DFT results

- orthorhombic C2N2Te in #64, at 4.5 GPa: HSE06+D3 unit-cell edge length a 9.019 Å, lattice parameter b 6.657 Å, lattice constant c 11.83 Å, crystal density 3.360 g/cm³, average distance from each atom to its closest neighbor 1.337 Å, smallest first-neighbour distance of tellurium 2.073 Å
- hexagonal Pt2SiY in #194: DFT-r2SCAN ΔHf -1.16 eV/atom
- monoclinic Ag2Al5Cu2Rh in #8: DFT-PBEsol electronic density of states near the Fermi level (within about 0.2 eV) 0.277 states/eV per atom
- tetragonal CSe2 in #136, started as P42/mnm: HSE06+D3 calculated Eg 3.25 eV
- tetragonal Br2FHPb2 in #115: DFT (LDA) calculated minimum direct energy gap 2.426 eV
- rhombohedral CrV3Zr2 in #166: LAK electronic density of states near the Fermi level (within about 0.2 eV) 1.164 states/eV per atom
- delta′-Ti2N in I41/amd, +2.4% uniaxial strain along [001], other dimensions held: PET-MAD-S 1.6 (machine-learned potential) elastic strain energy 6.455 meV per atom, uniaxial tensile stress (negative in compression) 6.853 GPa
- Sb5Se2 in I4/mmm: rVV10 lowest q = 0 optical phonon frequency ν_opt (minus sign if imaginary) -79.80 cm-1
- trigonal Mg6SSeTe4 in #156, +2.25% shear strain between [0001] and [11-20]: SevenNet-l3i5+D3(BJ) (machine-learned potential) elastic strain energy 0.533 meV per atom, σ_shear 0.256 GPa
- tetragonal OSeZn2 in #115: PBEsol+U elastic tensor component C13 77.30 GPa, elastic tensor component C33 106.8 GPa, elastic tensor component C44 39.66 GPa, ν (Hill average) 0.332, longitudinal sound velocity vl (polycrystalline) 4.869 km s⁻¹, vt (polycrystal) 2.444 km s⁻¹
- tetragonal Cl2CrF4La in #139, spins alternating (001) planes: r2SCAN+rVV10 net magnetization 0.00 μ_B/atom
- trigonal Al3Cu2 in #164, +0.8% biaxial strain in the (10-10) plane: EAM (force field) mean atomic volume 16.0 Å3/atom
- double perovskite La2LiNbO6: DFT-HSE06 ΔHf -3.17 eV/atom
- XeF2 in I4/mmm, -1.5% uniaxial strain along [001]: DFT (LDA) mean atomic volume 18.3 Å3/atom
- rhombohedral Al2N5Sc2Y in #160, -3% biaxial strain in the (0001) plane: DFT-HSE06 calculated Eg 1.04 eV
- rhombohedral ordered Cd0.25Hg0.75S in #160, +1.6% uniaxial strain along [1-100]: DFT-r2SCAN elastic strain energy 0.882 meV per atom, uniaxial tensile stress (negative in compression) 0.727 GPa
- cubic CaF6W in #225: DFT-r2SCAN ΔHf -3.05 eV/atom
- tetragonal Fe4N3 in #139, spins alternating (100) planes: DFT-PBEsol net magnetization 0.00 μ_B/atom
- orthorhombic Co2NiPdRu4 in #38: PET-OMat-S (machine-learned potential) lowest q = 0 optical phonon frequency ν_opt (minus sign if imaginary) 95.37 cm-1
- C5H4N2Se2 in P21/m, +1% biaxial strain in the (010) plane: vdW-DF3-opt2 mean atomic volume 11.8 Å3/atom
- cubic BaBr6Ge in #225: GW (G₀W₀@r2SCAN) calculated minimum direct energy gap 3.274 eV
- monoclinic Br2GeH2 in #15: r2SCAN+D3(BJ)-ATM conduction-band effective mass 0.62 mₑ
- Rb4Al5In in Imm2, -1% biaxial strain in the (001) plane: DFT-r2SCAN longest In bond length in the first coordination shell 2.904 Å, out-of-plane strain ε⊥ for the (001) orientation 0.173 %
- ScTiMn4 in F-43m, spins up-up-down-down: DFT-r2SCAN net magnetization 0.00 μ_B/atom
- hexagonal Hg3Ta in #187: DFT-HSE06 lowest q = 0 optical phonon frequency ν_opt (minus sign if imaginary) 22.30 cm-1
- Ca2SiSe4 in Cmmm: DFT-r2SCAN hole eff. mass (directional harmonic avg.) 0.370 mₑ, median optical transition energy E_med 5.664 eV
- cubic AgAu in #221: BEEF-vdW (remark: doubtful) mean magnitude of the group velocity on the Fermi surface 11.79 10⁵ m/s
- AgCu2Sn4 in C2/m: DFT-HSE06 ΔHf 0.06 eV/atom
- tetragonal CdGa2 in #139, on the lattice of InGa2: DFT-HSE06 (remark: doubtful: it relaxed to a cell whose proportions differ from the given one's by over 8%) electronic density of states near the Fermi level (within about 0.2 eV) 0.390 states/eV per atom, mean magnitude of the group velocity on the Fermi surface 11.79 10⁵ m/s, Hill shear modulus 5.69 GPa, E_VRH 16.21 GPa, elastic tensor component C11 43.86 GPa, elastic tensor component C12 22.78 GPa
- La6IrO12 in R-3, +3% biaxial strain in the (0001) plane: DFT-PBEsol (remark: doubtful: two programs disagree under PBEsol) 589 nm reflectivity 19.39 %, optical extinction coefficient at a wavelength of 589 nm 0.958
- CaAu3Ni2 in P6/mmm, on the lattice of BaAu3Ni2: PBEsol+SOC net magnetization 0.06 μ_B/atom
- HfW2N in P4/nmm, on the lattice of HfTa2N: PET-OMAD-S (machine-learned potential) elastic tensor component C44 109.3 GPa, ν (Hill average) 0.271, longitudinal sound velocity vl (polycrystalline) 4.706 km s⁻¹, vt (polycrystal) 2.636 km s⁻¹, θD from the mean sound velocity 356.1 K